Calculated properties

[r2SCAN+rVV10 with HSE06 band edges] tetragonal LiOH(001)/cubic Si(100) interface: valence band discontinuity ΔEv (positive if higher in LiOH) = -1.41 eV, conduction band discontinuity ΔEc (positive if higher in LiOH) = 3.66 eV
[r2SCAN+rVV10 with HSE06 band edges] Cd(0001)/HfO2(−111) (baddeleyite type): barrier height ΦBn = 1.42 eV